Calculated properties

Compound, Space group, System, Theory, Remark, EA (semi-local DFT) [eV], Ionization potential (semilocal DFT) [eV]
(110) tetragonal Ga₂GeS surface, I4̄2d, -, r2SCAN+rVV10, -, 3.97, 5.22
(101̄) triclinic lithium bichromate surface, P1̄, -, r2SCAN+rVV10, about 0.7 eV less on a face of like energy; a learned potential puts a cut that couldn't be used 0.12 J/m² lower, 5.97, 8.59
(101) orthorhombic Gd₃RuO₇ surface, Cmcm, -, r2SCAN+rVV10, the crystal distorts in a learned potential, 5.08, 5.97
SrTeO4, Pbcn, (010) surface, r2SCAN+rVV10, about 1.4 eV more on a face of like energy, 2.70, 5.92
(010) monoclinic NdSm₂Ta₃O₁₂ surface, P2/c, -, DFT (r2SCAN), 4f levels left out, 3.09, 7.60
(303̄2) trigonal LiAsTeO₆ surface, P321, -, r2SCAN+rVV10, -, 6.01, 8.47
(001) monoclinic Sr₃ONF surface, P2₁/m, -, DFT (r2SCAN), -, 0.49, 2.53
Na2Ba4O5, P-1, (211) surface, r2SCAN+rVV10, -, 0.07, 3.22